Simulation summary

[HSE06] Nb4Hf3Ba8O24 in P-3m1: enthalpy of formation = -3.2 eV per atom
[r2SCAN+D4] SOF2 in P2_1: enthalpy of formation = -1.6 eV per atom
[r2SCAN+D4] SbAs3Se4F6 in P2_1/m: enthalpy of formation = -1.4 eV per atom
[r2SCAN] pyrolusite (MnO2): enthalpy of formation = -2.0 eV per atom [experiment: formation enthalpy -520.03 kJ/mol, or -1.7966 eV/atom (pyrolusite, β)]
[r2SCAN] AcPd2As2 in I4/mmm: enthalpy of formation = -1.0 eV per atom
[r2SCAN] PdNa2S2 in Immm, spin polarisation off: enthalpy of formation = -1.0 eV per atom
[HSE06] FeLiF4 in Cmmm: enthalpy of formation = -2.8 eV per atom
[r2SCAN] PtScC in P4_2/mmc: enthalpy of formation = -0.5 eV per atom